DFT results

Within transition-state theory on r²SCAN+rVV10, the reaction HfCl4 → HfCl3* + Cl* at a full inhibitor layer of pyrrole (bound by pyrrole → C4H4N* + ½ H2; 4.0 per nm²) on clean Cu(111) (1.48 nm² cell, gas at 10 Pa) (remark: not checked against measurements; an unconfirmed saddle; the inhibitors move aside, over an unknown barrier; with estimated vibrations) is found to have a log10 of the pre-exponential factor for the reaction from the adsorbed state in s⁻¹ at 250 °C of 13.1 and a log10 of the rate constant from the adsorbed state in s⁻¹ at 250 °C of 7.6.
Within transition-state theory on r²SCAN+rVV10, the reaction [C2H3O2]* + Ru(EtCp)(NC4H4) → EtCp* + [C2H3O2]Ru(NC4H4) (Ru(EtCp)(NC4H4) = (ethylcyclopentadienyl)(pyrrolyl)ruthenium) at a full inhibitor layer of acetic acid (bound by AcOH + OH* → C2H3O2* + H2O; 0.7 per nm²) on methylated amorphous SiO2 with 2.8 Si-CH3/nm² and 1.4 OH/nm² (model of SiOCH) (1.45 nm² cell, gas at 10 Pa) (remark: not checked against measurements; a higher saddle may lie on the way; from a constrained structure, not a true saddle; one patch of a glass that a learned potential made; the constraint may raise the top; the slab may have a lower form; with estimated vibrations) is found to have a log10 of the pre-exponential factor for the reaction from the adsorbed state in s⁻¹ at 250 °C of 11.8 and a log10 of the rate constant from the adsorbed state in s⁻¹ at 250 °C of -24.6.
The reaction [C2H6N]* + HfCl4 → Cl* + [C2H6N]HfCl3 at a full inhibitor layer of tris(dimethylamino)(methyl)silane (bound by SiMe(NMe2)3 → SiC5H15N2* + C2H6N*; 1.3 per nm²) on clean W(110) (1.48 nm² cell, gas at 10 Pa) was studied in transition-state theory on r²SCAN+rVV10 (remark: not checked against measurements; an unconfirmed saddle; with estimated vibrations), where its log10 of the pre-exponential factor for the reaction from the adsorbed state in s⁻¹ at 250 °C equals 11.3 and its log10 of the rate constant from the adsorbed state in s⁻¹ at 250 °C equals -3.8.
Within transition-state theory on r²SCAN+rVV10, the reaction Hf(NEtMe)4 → Hf(NEtMe)3* + NEtMe* (Hf(NEtMe)4 = tetrakis(ethylmethylamido)hafnium) at a full inhibitor layer of butylphosphonic acid (bound by BuPO3H2 → PC4H10O3* + ½ H2; 5.7 per nm²), less one molecule per cell, on clean Ru(0001) (1.57 nm² cell, gas at 10 Pa) (remark: not checked against measurements; a surface atom is drawn up, over an unknown barrier; from a constrained structure, not a true saddle; the reference layer relaxed to a lower form; with estimated vibrations) is found to have a log10 of the pre-exponential factor for the reaction from the adsorbed state in s⁻¹ at 250 °C of 9.7 and a log10 of the rate constant from the adsorbed state in s⁻¹ at 250 °C of -53.9.
Within transition-state theory on r²SCAN+rVV10, the reaction Ru(EtCp)* + H2 → RuH(EtCp)* + H* (with that H on an atom that held the fragment) on OH-terminated a-HfO2 (6.7 groups/nm²) following O–H* + Ru(C5H4C2H5)2(g) → O–Ru(C5H4C2H5)* + C5H5C2H5(g) (1.19 nm² cell, gas at 10 Pa) (remark: not checked against measurements; one patch of a glass that a learned potential made; the adsorbed molecule has a nearly broken bond; the reference surface relaxed to a lower form; with estimated vibrations) is found to have a log10 of the pre-exponential factor for the reaction from the adsorbed state in s⁻¹ at 250 °C of 13.0 and a log10 of the rate constant from the adsorbed state in s⁻¹ at 250 °C of 6.2.
Within transition-state theory on r²SCAN+rVV10, the reaction O-H* + Mo(PhEt)2 → O-Mo(PhEt)(PhEt·H)* (Mo(PhEt)2 = bis(ethylbenzene)molybdenum) at a full inhibitor layer of acetic acid (bound by AcOH + OH* → C2H3O2* + H2O; 5.4 per nm²), less one molecule per cell, on amorphous Al2O3 with 7.2 OH/nm² (1.11 nm² cell, gas at 10 Pa) (remark: not checked against measurements; a surface atom is drawn up, over an unknown barrier; an unconfirmed saddle; one patch of a glass that a learned potential made; the reference layer relaxed to a lower form; the slab has a lower form; with estimated vibrations) is found to have a log10 of the pre-exponential factor for the reaction from the adsorbed state in s⁻¹ at 250 °C of 12.2 and a log10 of the rate constant from the adsorbed state in s⁻¹ at 250 °C of -12.2.
Within transition-state theory on r²SCAN+rVV10, the reaction Mo(NMe2)4 → Mo(NMe2)3* + NMe2* (Mo(NMe2)4 = tetrakis(dimethylamido)molybdenum) at a full inhibitor layer of butanethiol (bound by BuSH → C4H9S* + ½ H2; 5.9 per nm²), less one molecule per cell, on clean Mo(110) (1.54 nm² cell, gas at 10 Pa) (remark: not checked against measurements; from a constrained structure, not a true saddle; its electronic state is in doubt; with estimated vibrations) is found to have a log10 of the pre-exponential factor for the reaction from the adsorbed state in s⁻¹ at 250 °C of 9.4 and a log10 of the rate constant from the adsorbed state in s⁻¹ at 250 °C of -48.8.
The reaction [C6H4N3]* + Ru(EtCp)2 → EtCp* + [C6H4N3]Ru(EtCp) (Ru(EtCp)2 = bis(ethylcyclopentadienyl)ruthenium) at a full inhibitor layer of benzotriazole (bound by benzotriazole + NH2* → C6H4N3* + NH3; 3.4 per nm²), less one molecule per cell, on amorphous Si3N4 with 4.3 NH2 and 4.3 NH per nm² (1.16 nm² cell, gas at 10 Pa) was studied in transition-state theory on r²SCAN+rVV10 (remark: not checked against measurements; from a constrained structure, not a true saddle; its edge-sharing tetrahedra may be unusually reactive; one patch of a glass that a learned potential made; the slab has a lower form; with estimated vibrations), where its log10 of the pre-exponential factor for the reaction from the adsorbed state in s⁻¹ at 250 °C equals 12.9 and its log10 of the rate constant from the adsorbed state in s⁻¹ at 250 °C equals -39.1.